Computed values

Within SCAN+rVV10, NbGa$_5$Se$_9$ (space group P1, #1) (widely separated impurity pair) is found to have a total spin moment m$_s$ of the cell of 4 Bohr magnetons and a highest spin moment of any atom of 1.345 Bohr magnetons.

Within DFT-PBEsol, Bi substituting for Te (next to 1 Ag and 2 In) in AgIn4AlTe8 (space group P-42m) (1 in 16) (remark: doubtful) is found to have a total spin moment m$_s$ of the cell of 0.329 Bohr magnetons and a highest spin moment of any atom of 0.073 Bohr magnetons.

A P dopant on a Se site in Cs$_2$Pt$_3$Se$_4$ (space group Fmmm, #69) (1 of 16 replaced) was studied in TASK, where its total spin moment m$_s$ of the cell equals 0.998 Bohr magnetons and its highest spin moment of any atom equals 0.169 Bohr magnetons.

Li substituting for Ge in rutile GeO2 (space group P42/mnm) (1 in 8) was studied in DFT-r2SCAN, where its total spin moment m$_s$ of the cell equals 3 Bohr magnetons and its highest spin moment of any atom equals 0.372 Bohr magnetons.

Within DFT-PBEsol, a Tl dopant on an In site in InSnVBr$_6$ (space group P312, #149) (1 of 6 replaced) is found to have a total spin moment m$_s$ of the cell of 12 Bohr magnetons and a highest spin moment of any atom of 1.995 Bohr magnetons.

An Ag dopant on a Hf site in cotunnite hafnium dioxide (1 of 8 replaced) was studied in DFT-PBEsol, where its total spin moment m$_s$ of the cell equals 1 Bohr magnetons and its highest spin moment of any atom equals 0.251 Bohr magnetons.

A Zn dopant on a B site in LiBaBO$_3$ (space group P2$_1$/c, #14) (x_Zn = 25%) was studied in mBJ, where its total spin moment m$_s$ of the cell equals 1 Bohr magnetons and its highest spin moment of any atom equals 0.546 Bohr magnetons.

Within MS-PBEl, a Ga dopant on a Cu site in Rb$_2$CuCl$_2$Br$_2$ (space group P2$_1$/c, #14) (1 of 4 replaced) (remark: doubtful: the cells may be in different spin or electronic states, so their differences needn't come from the stated change) is found to have a total spin moment m$_s$ of the cell of 2 Bohr magnetons and a highest spin moment of any atom of 0.426 Bohr magnetons.

N substituting for O (site 2 of 6) in MgScTaO5 (space group Amm2) (1 in 30) was studied in DFT-PBEsol, where its total spin moment m$_s$ of the cell equals 1 Bohr magnetons and its highest spin moment of any atom equals 0.517 Bohr magnetons.

A N dopant on an O site in dilithium oxide (space group P4$_2$/mnm, #136) (1 of 8 replaced) was studied in DFT (LDA), where its total spin moment m$_s$ of the cell equals 1 Bohr magnetons and its highest spin moment of any atom equals 0.640 Bohr magnetons.

Within DFT-r2SCAN, a neutral vacancy on the O sublattice (site 3 of 6) in K$_2$Cu$_3$Se$_4$O$_{12}$ (space group P$\bar{1}$, #2) (supercell of 42 atoms) (remark: doubtful: the moment doesn't fit the electron count, so bands are partly filled on this k-mesh) is found to have a total spin moment m$_s$ of the cell of 5.733 Bohr magnetons and a highest spin moment of any atom of 0.697 Bohr magnetons.

A Ga dopant on a Mn site in CdMnBr$_4$ (space group R$\bar{3}$m, #166) (1 of 4 replaced) was studied in BEEF-vdW (remark: doubtful: the moment doesn't fit the electron count, so bands are partly filled on this k-mesh), where its total spin moment m$_s$ of the cell equals 14.23 Bohr magnetons and its highest spin moment of any atom equals 4.462 Bohr magnetons.

Cd substituting for Ag (site 2 of 2) in LiAg2SbSe4 (space group I-4) (1 in 8) was studied in DFT-PBEsol (remark: doubtful), where its total spin moment m$_s$ of the cell equals 0.253 Bohr magnetons and its highest spin moment of any atom equals 0.013 Bohr magnetons.

A Cd dopant on a Li site in B3 lithium chloride (1 of 27 replaced) was studied in AM05, where its total spin moment m$_s$ of the cell equals 0.997 Bohr magnetons and its highest spin moment of any atom equals 0.314 Bohr magnetons.

An In dopant on a Sn site in thallium trichlorostannate (space group R3c, #161) (1 of 6 replaced) was studied in r2SCAN0 (remark: doubtful), where its total spin moment m$_s$ of the cell equals 1 Bohr magnetons and its highest spin moment of any atom equals 0.379 Bohr magnetons.

Within DFT-PBEsol, a Mg dopant on a Na site in Cs$_2$NaCoF$_6$ (space group R$\bar{3}$m, #166) (1 of 4 replaced) is found to have a total spin moment m$_s$ of the cell of 15 Bohr magnetons and a highest spin moment of any atom of 3.045 Bohr magnetons.

An Ir dopant on an Al site in chalcopyrite copper aluminum selenide (space group I$\bar{4}$2d, #122) (1 of 10 replaced) was studied in mTASK, where its total spin moment m$_s$ of the cell equals 2 Bohr magnetons and its highest spin moment of any atom equals 1.355 Bohr magnetons.

Ru substituting for Bi in Bi2O2Se (space group I4/mmm) (3.85% Ru) was studied in GAM, where its total spin moment m$_s$ of the cell equals 5 Bohr magnetons and its highest spin moment of any atom equals 3.412 Bohr magnetons.

A neutral vacancy on the Si sublattice (site 4 of 6) in SnSi$_6$ (space group C2/m, #12) (supercell of 42 atoms) was studied in DFT-HSE06 (remark: doubtful), where its total spin moment m$_s$ of the cell equals 0.000 Bohr magnetons.

A neutral vacancy on the Zn sublattice (site 2 of 3) in MgZn$_3$S$_3$Te (space group Pm, #6) (supercell of 32 atoms) was studied in DFT-r2SCAN (remark: doubtful), where its total spin moment m$_s$ of the cell equals 0.218 Bohr magnetons and its highest spin moment of any atom equals 0.058 Bohr magnetons.

Within r2SCAN+D3(BJ), an O dopant on a F site in NaLi$_2$MoF$_6$ (space group R$\bar{3}$, #148) (1 of 24 replaced) is found to have a total spin moment m$_s$ of the cell of 11 Bohr magnetons and a highest spin moment of any atom of 1.982 Bohr magnetons.

A neutral vacancy on the As sublattice (next to 3 Al and 1 In) in InAlAsSb (space group R3m, #160) (supercell of 32 atoms) was studied in DFT (LDA) (remark: doubtful), where its total spin moment m$_s$ of the cell equals 0.000 Bohr magnetons and its highest spin moment of any atom equals 0.000 Bohr magnetons.

A Hg dopant on a Cu site in LaCu$_2$O$_4$ (space group I4$_1$/a, #88) (1 of 8 replaced) was studied in DFT-HSE06, where its total spin moment m$_s$ of the cell equals 3 Bohr magnetons.

A neutral O vacancy (next to 5 Li and 1 Np) in Li4NpO5 (space group I4/m) (30-atom cell) was studied in DFT-r2SCAN, where its total spin moment m$_s$ of the cell equals 5 Bohr magnetons and its highest spin moment of any atom equals 2.135 Bohr magnetons.

Within HLE16, a Pt dopant on a W site (next to 6 Se) in W$_3$MoSe$_3$Te$_5$ (space group P3m1, #156) (1 of 9 replaced) (remark: doubtful: the moment doesn't fit the electron count, so bands are partly filled on this k-mesh) is found to have a total spin moment m$_s$ of the cell of 2.102 Bohr magnetons and a highest spin moment of any atom of 1.286 Bohr magnetons.

Within DFT-PBEsol, a Ge dopant on a Sb site in La$_3$SbO$_3$ (space group P$\bar{1}$, #2) (1 of 4 replaced) (remark: doubtful) is found to have a total spin moment m$_s$ of the cell of 0.331 Bohr magnetons and a highest spin moment of any atom of 0.104 Bohr magnetons.

Neutral interstitial H in Cs$_5$F$_4$Cl (space group C2/m, #12) (supercell of 30 atoms) was studied in DFT-r2SCAN (remark: doubtful), where its total spin moment m$_s$ of the cell equals 1 Bohr magnetons.

A Si dopant on an O site in cadmium indium oxide (space group I4$_1$/amd, #141) (1 of 16 replaced) was studied in DFT-r2SCAN (remark: doubtful: the moment doesn't fit the electron count, so bands are partly filled on this k-mesh), where its total spin moment m$_s$ of the cell equals 1.888 Bohr magnetons and its highest spin moment of any atom equals 0.411 Bohr magnetons.

Within DFT-r2SCAN, a Ca dopant on an Ag site in silver bichromate (space group C2/m, #12) (1 of 6 replaced) is found to have a total spin moment m$_s$ of the cell of 1 Bohr magnetons and a highest spin moment of any atom of 0.253 Bohr magnetons.

Within DFT-PBEsol, a Ta dopant on a Zr site in SrLa$_2$ZrO$_6$ (space group R3, #146) (1 of 4 replaced) is found to have a total spin moment m$_s$ of the cell of 1 Bohr magnetons and a highest spin moment of any atom of 0.261 Bohr magnetons.

Within PBEsol+SOC, a N dopant on an O site (next to 1 Si) in SnGeSi$_2$O$_8$ (space group P$\bar{4}$, #81) (1 of 16 replaced) is found to have a total spin moment m$_s$ of the cell of 1 Bohr magnetons, a highest spin moment of any atom of 0.561 Bohr magnetons and a largest single-atom μ$_{orb}$ (magnitude) of 0.000 Bohr magnetons.

Bi substituting for Se in MgHgZn2Se4 (space group I-42m) (1 in 16) was studied in r2SCAN+D3(BJ)-ATM (remark: doubtful), where its total spin moment m$_s$ of the cell equals 0.333 Bohr magnetons and its highest spin moment of any atom equals 0.086 Bohr magnetons.